We ran rev-vdW-DF2 on SiHI2_ad → SiI2_ad + H_ad on δ-Ni2Si (100) (Ni-terminated, axes b < a < c) and found that its Si-H distance in the transition state (breaking bond) is 2.63 Å, its magnitude of the transition state's imaginary frequency (rigid slab) is 346 cm-1, its net Bader charge on the adsorbate in the transition state is 0.06 e and its zero-point correction to the forward barrier is -0.07 eV.

When Si2H6(ad) + F(ad) → SiH3SiH2(ad) + HF(ad) on TiSi2(021) (C49 phase, Si termination, a < c < b) is calculated with rev-vdW-DF2 (remark: a lower path, on which other bonds change too, may exist), the Si-H distance in the transition state (breaking bond) is 1.80 Å, the H-F distance in the transition state (forming bond) is 1.28 Å, the magnitude of the transition state's imaginary frequency (rigid slab) is 897 cm-1, the net Bader charge on the adsorbate in the transition state is -0.44 e and the zero-point correction to the forward barrier is -0.09 eV.

We ran rev-vdW-DF2 on the reaction SiHI* → SiI* + H* on Si-terminated TaSi2(10-12) and found that its Si-H distance in the transition state (breaking bond) is 1.98 Å, its magnitude of the transition state's imaginary frequency (rigid slab) is 362 cm-1, its net Bader charge on the adsorbate in the transition state is -0.51 e and its zero-point correction to the forward barrier is -0.04 eV.

We ran rev-vdW-DF2 on the reaction SiH4* → SiH3* + H* on Si-terminated CoSi2(111) precovered with 3.6 CO per nm² (in-plane cell area 1.12 nm²) and found that its Si-H distance in the transition state (breaking bond) is 1.74 Å, its magnitude of the transition state's imaginary frequency (rigid slab) is 566 cm-1, its net Bader charge on the adsorbate in the transition state is -0.18 e and its zero-point correction to the forward barrier is -0.06 eV.